Computed values

[WC] Sr3S2Se (P-3m1, No. 164): calculated band gap = 2.14 eV